{"formula": "ordered Mg0.25Cd0.75S", "sg": "P-43m", "case": "(100) face, top layer half a layer of Cd, then 2 S, from the bulk band edges", "xc": "r2SCAN+rVV10", "ionization potential [eV]": 6.1}
{"formula": "cesium copper tribromide", "sg": "C2221", "case": "(011) face, top layer half a layer of Br, then CuBr, from the bulk band edges", "xc": "r2SCAN+rVV10", "ionization potential [eV]": 6.3}
{"formula": "CaFe2Sb2(PO4)6", "sg": "R-3", "case": "(0001) face, top layer Fe, then 3 O, from the bulk band edges", "xc": "r2SCAN+U", "ionization potential [eV]": 8.5}
{"formula": "CsMgBr3", "sg": "P63/mmc", "case": "(10-10) surface, ending in CsBr over 2 Br, from the bulk band edges", "xc": "r2SCAN+rVV10", "ionization potential [eV]": 6.0}
{"formula": "Ag2HgGeTe2S2", "sg": "C2", "case": "(100) face, top layer Ag, then Te, from the bulk band edges", "xc": "r2SCAN+rVV10", "ionization potential [eV]": 5.0}
{"formula": "In2Se2S", "sg": "I41md", "case": "(101) face, top layer half a layer of In, then S, from the bulk band edges", "xc": "HSE06 hybrid DFT", "ionization potential [eV]": 6.7}
{"formula": "La3Gd5O12", "sg": "I212121", "case": "(011) face, top layer GdO, then O, from the bulk band edges", "xc": "HSE06 hybrid DFT", "ionization potential [eV]": 5.4}
{"formula": "silver phosphate", "sg": "I-42m", "case": "(110) face, top layer half a layer of Ag, then O, from the bulk band edges", "xc": "r2SCAN meta-GGA", "ionization potential [eV]": 6.4}
{"formula": "HgAl2S4", "sg": "I-4", "case": "(001) surface, ending in half a plane of Al over 2 S, from the bulk band edges", "xc": "r2SCAN meta-GGA", "ionization potential [eV]": 7.6}
{"formula": "ordered Ba0.25Sr0.25Ca0.5Te", "sg": "P2/m", "case": "(31-1) face, top layer SrCaTe2 (out of BaSrCa2Te4), then BaSrCa2Te4, from the bulk band edges", "xc": "r2SCAN+rVV10", "ionization potential [eV]": 4.7}
{"formula": "VF5", "sg": "Pnma", "case": "(101) surface, ending in 3 F over V (out of VF), 2 F, 2 F, F (out of VF), VF2 and F, from the bulk band edges", "xc": "r2SCAN+rVV10", "ionization potential [eV]": 10.5}
{"formula": "HfGe2O6", "sg": "C2/c", "case": "(100) face, top layer O, then Ge, O and O, from the bulk band edges", "xc": "HSE06 hybrid DFT", "ionization potential [eV]": 9.4}
{"formula": "chromium carbodiimide", "sg": "R-3c", "case": "(10-11) face, top layer N, then CN, from the bulk band edges", "xc": "HSE06 hybrid DFT", "ionization potential [eV]": 7.3}
{"formula": "cobalt antimony sulfide", "sg": "P213", "case": "(210) face, top layer Co, then Sb2S2, from the bulk band edges", "xc": "r2SCAN meta-GGA", "ionization potential [eV]": 5.1}
{"formula": "CaCuSi4O10", "sg": "P4/ncc", "case": "(102) surface, ending in O over O and Cu, from the bulk band edges", "xc": "HSE06 hybrid DFT", "ionization potential [eV]": 7.7}
{"formula": "CdAs2", "sg": "I4122", "case": "(110) surface, ending in half a plane of Cd over 2 As, from the bulk band edges", "xc": "HSE06 hybrid DFT", "ionization potential [eV]": 4.4}